{"compound": "IrRhNi2Al4", "system": "(11-20)-oriented slab, about 8 Å thick ({110} on the underlying cubic axes), with Ga for the outermost Al", "method": "HSE06 hybrid DFT", "DOS near E_F (about ±0.2 eV) [states/eV per atom]": 0.276}
{"compound": "(11-20)-oriented trigonal NbWSi2C4 surface", "space_group": "P3m1", "system": "7.8 Å film", "method": "vdW-DF2", "DOS near E_F (about ±0.2 eV) [states/eV per atom]": 0.243}
{"compound": "(100)-oriented tetragonal PrRh2Si2 surface", "space_group": "I4/mmm", "system": "4.0 Å film", "method": "vdW-DF2", "DOS near E_F (about ±0.2 eV) [states/eV per atom]": 1.612, "spin polarisation in the vicinity of the Fermi level [%]": 69.37, "maximum local spin moment [Bohr magnetons]": 2.158}
{"compound": "(110)-oriented tetragonal Sc2RuPd surface", "space_group": "P4/mmm", "system": "6.8 Å film", "method": "r²SCAN+SOC", "DOS near E_F (about ±0.2 eV) [states/eV per atom]": 0.684}
{"compound": "Ti3TaNb2Ru6", "space_group": "P-3m1", "system": "(10-10) surface, 3.8 Å film", "method": "DFT (PBEsol)", "remark": "doubtful", "DOS near E_F (about ±0.2 eV) [states/eV per atom]": 0.952}
{"compound": "PdCu5", "space_group": "Cmmm", "method": "HSE06 hybrid DFT", "DOS near E_F (about ±0.2 eV) [states/eV per atom]": 0.215}
{"compound": "tetragonal Y5Bi4Se", "space_group": "I4/m", "method": "r²SCAN+D3(BJ)-ATM+SOC", "DOS near E_F (about ±0.2 eV) [states/eV per atom]": 0.247}
{"compound": "(110)-oriented tetragonal Ti3Au5 surface", "space_group": "P4/mmm", "system": "12.0 Å film", "method": "r2SCAN meta-GGA", "DOS near E_F (about ±0.2 eV) [states/eV per atom]": 0.607, "spin polarisation in the vicinity of the Fermi level [%]": 6.94, "maximum local spin moment [Bohr magnetons]": 1.204}
{"compound": "(110)-oriented tetragonal Y5PdAl4 surface", "space_group": "P4/mmm", "system": "10.0 Å film", "method": "r²SCAN+SOC", "DOS near E_F (about ±0.2 eV) [states/eV per atom]": 0.599}
{"compound": "(10-10)-oriented hexagonal Sc6Sn2Si surface", "space_group": "P-62m", "system": "6.6 Å film", "method": "DFT (PBEsol)", "DOS near E_F (about ±0.2 eV) [states/eV per atom]": 1.740}
{"compound": "TaCo2Al", "space_group": "Fm-3m", "system": "(110) surface, 8.3 Å film", "method": "DFT-LDA", "DOS near E_F (about ±0.2 eV) [states/eV per atom]": 0.922, "maximum local spin moment [Bohr magnetons]": 0.001}
{"compound": "Tl4SSe", "space_group": "C2/m", "method": "vdW-DF2", "DOS near E_F (about ±0.2 eV) [states/eV per atom]": 0.062}
{"compound": "monoclinic Nb4GeSe8", "space_group": "C2/m", "system": "2D sheet, 1 layer", "method": "GAM", "DOS near E_F (about ±0.2 eV) [states/eV per atom]": 0.566}
{"compound": "(010)-oriented orthorhombic MnNi5 surface", "space_group": "Cmmm", "system": "5.2 Å film", "method": "r2SCAN meta-GGA", "DOS near E_F (about ±0.2 eV) [states/eV per atom]": 0.967, "spin polarisation in the vicinity of the Fermi level [%]": -71.19, "maximum local spin moment [Bohr magnetons]": 3.605}
{"compound": "L12 Pt3Sn", "space_group": "Pm-3m", "method": "HSE06 hybrid DFT", "DOS near E_F (about ±0.2 eV) [states/eV per atom]": 0.231, "average Fermi velocity [10⁵ m/s]": 3.651}
{"compound": "AgCu2Al", "space_group": "Pmmn", "system": "(001) surface, 14.0 Å film", "method": "r2SCAN meta-GGA", "DOS near E_F (about ±0.2 eV) [states/eV per atom]": 0.275}
{"compound": "(10-10)-oriented hexagonal Ca2HfIr3 surface", "space_group": "P63/mmc", "system": "9.8 Å film", "method": "DFT (PBEsol)", "remark": "doubtful", "DOS near E_F (about ±0.2 eV) [states/eV per atom]": 0.676}
{"compound": "(001)-oriented orthorhombic Ta6W5Ru surface", "space_group": "Immm", "system": "20.3 Å film", "method": "AM05", "remark": "doubtful", "DOS near E_F (about ±0.2 eV) [states/eV per atom]": 0.617}
{"compound": "(10-10)-oriented hexagonal ZrNiGa surface", "space_group": "P-62m", "system": "11.8 Å film", "method": "DFT (PBEsol)", "DOS near E_F (about ±0.2 eV) [states/eV per atom]": 0.684}
{"compound": "(110)-oriented tetragonal ScZrAl surface", "space_group": "I4mm", "system": "11.1 Å film", "method": "r²SCAN+SOC", "DOS near E_F (about ±0.2 eV) [states/eV per atom]": 0.959}
{"compound": "(11-20)-oriented rhombohedral Sc4Pd2AuIn surface", "space_group": "R-3m", "system": "11.8 Å film", "method": "r²SCAN+SOC", "DOS near E_F (about ±0.2 eV) [states/eV per atom]": 0.672}
{"compound": "Hf2TaSe6", "space_group": "R-3", "system": "sheet, 4 layers", "method": "v2-sregTM", "DOS near E_F (about ±0.2 eV) [states/eV per atom]": 0.421}
{"compound": "(001)-oriented orthorhombic Ta6Mo5Co surface", "space_group": "Immm", "system": "6.7 Å film", "method": "optPBE-vdW", "DOS near E_F (about ±0.2 eV) [states/eV per atom]": 1.092, "spin polarisation in the vicinity of the Fermi level [%]": -3.46, "maximum local spin moment [Bohr magnetons]": 1.024}
{"compound": "(001)-oriented orthorhombic YZn3 surface", "space_group": "Pnma", "system": "9.9 Å film", "method": "HSE06 hybrid DFT", "DOS near E_F (about ±0.2 eV) [states/eV per atom]": 0.521}
{"compound": "(10-11)-oriented rhombohedral Nb6Cu7 surface", "space_group": "R-3m", "system": "8.4 Å film", "method": "DFT (PBEsol)", "DOS near E_F (about ±0.2 eV) [states/eV per atom]": 0.920}
{"compound": "(110)-oriented tetragonal VW2Cr3 surface", "space_group": "P4/mmm", "system": "8.4 Å film", "method": "TASK", "DOS near E_F (about ±0.2 eV) [states/eV per atom]": 0.740}
{"compound": "tetragonal Mn8Co", "space_group": "I4/mmm", "method": "HSE06 hybrid DFT", "remark": "not the ground state; doubtful", "DOS near E_F (about ±0.2 eV) [states/eV per atom]": 0.748}
{"compound": "(100)-oriented orthorhombic Ta5Co surface", "space_group": "Cmmm", "system": "9.1 Å film", "method": "r2SCAN meta-GGA", "DOS near E_F (about ±0.2 eV) [states/eV per atom]": 0.888}
{"compound": "NiAu5Cu6", "space_group": "Cmmm", "system": "(010) surface, 17.5 Å film", "method": "DFT (PBEsol)", "DOS near E_F (about ±0.2 eV) [states/eV per atom]": 0.298}
{"compound": "(100)-oriented tetragonal MgTaGe surface", "space_group": "P4/nmm", "system": "11.9 Å film", "method": "DFT (PBEsol)", "DOS near E_F (about ±0.2 eV) [states/eV per atom]": 0.565}
{"compound": "ZrCuSn", "space_group": "P63mc", "method": "SOGGA", "DOS near E_F (about ±0.2 eV) [states/eV per atom]": 0.459}
{"compound": "monoclinic FeNiSe4", "space_group": "C2/m", "method": "PBEsol+SOC", "DOS near E_F (about ±0.2 eV) [states/eV per atom]": 0.731, "maximum local spin moment [Bohr magnetons]": 1.411, "max. abs. orbital moment on a single atom [Bohr magnetons]": 0.072}